First-principles data

Crystal  Symmetry  Case  Theory  Volume per atom [Å^3/atom]
V2TaNbO8  P-4m2  1 + 1 superlattice  PBEsol  12.0